DFT-r2SCAN predicts that substitutional Li solute on the Ru site at the (0001) deformation fault (I2) in Ru (space group P6$_3$/mmc) has a net atomic charge of Li from Bader analysis, site nearest the fault plane of 0.84 e, a shortest interatomic distance from Li at the site adjacent to the fault plane (closest site) of 2.7 Å, a net atomic charge of Li from Bader analysis, far from the fault of 0.83 e, a distance between Li and its closest neighboring atom, far from the fault of 2.653 Å and a relaxation volume at a bulk-like site far from the fault plane of -1.2 Å3. DFT-r2SCAN predicts that a Zn atom (bonded to 4 O at 1.89 to 2.21 Å) in a-Ga-Zn-O (cation ratio Ga:Zn = 1:2) (undefected host, quenched structure no. 2) (remark: such values missed their lab check; a learned potential made the glass) has a C_Q(⁶⁷Zn) of 37.3 MHz and an electric field gradient asymmetry parameter of 0.30. r²SCAN+rVV10 gives wurtzite BN, 180° domain wall, (21$\bar{3}$0) wall plane (IDB* wall with one kink per 2.5 unit cells, moving by kink propagation) a B mean bond length (domain interior) of 1.563 Å, a ⟨d(B)⟩ at the DW of 1.557 Å and a mean boron bond length at the transition state of the moving domain wall of 1.552 Å. r²SCAN + a Boltzmann size-effect model predicts that NiSi2 (space group Fm-3m) ((001) top surface, current along [110], single crystal with fully diffuse surfaces) (remark: not checked against measurements; its bulk resistivity comes from a calculation that missed its lab check) has a ρ(295 K) of a square wire, w = h = 5 nm of 43.3 μΩ-cm, a ρ(295 K) of a square wire, w = h = 10 nm of 27.1 μΩ-cm and a ρ(295 K) of a square wire, w = h = 20 nm of 19.0 μΩ-cm.